MoW3S8 [P-6m2, hexagonal], +1.5% shear, axes [1-100] and [0001] by DFT-PBEsol (remark: doubtful) → average electron effective mass 0.53 m₀
SnSiO4 [C2/m, monoclinic], (100) in-plane biaxial strain of -1% by DFT (LDA) → average electron effective mass 0.54 m₀
Ti3HfO8 [P2, monoclinic], +3% equibiaxial strain in (001), other strain components zero by DFT-PBEsol (remark: doubtful) → average electron effective mass 2.69 m₀
SnHfC2O8 [I-4m2, tetragonal], pressure: 1.5 GPa by DFT-PBEsol → average electron effective mass 0.84 m₀
SnGe2Si3N8 [Pm, monoclinic] by DFT (r2SCAN) → average electron effective mass 0.36 m₀
WMoSe4, sheet by GFN1-xTB (tight binding) → average electron effective mass 0.58 m₀
Sn5CdMg2Se8 [Pm, monoclinic] by rev-vdW-DF2 → average electron effective mass 0.26 m₀
Zn2SSe [Cm, monoclinic] by DFT (r2SCAN) → average electron effective mass 0.16 m₀
SnSi7C8 [Pm, monoclinic] by DFT-PBE → average electron effective mass 0.36 m₀
Mo2W2SSe7 [Cm, monoclinic], +1.5% equibiaxial strain in (100), other strain components zero by GFN1-xTB (tight binding) → average electron effective mass 0.99 m₀
SnHfSr2O6 [C2/m, monoclinic], pressure: 8 GPa by mBJ → average electron effective mass 0.53 m₀
Zn2Mg2SeTe3 [Pm, monoclinic], (001) in-plane biaxial strain of +1% by PBE+D3 → average electron effective mass 0.11 m₀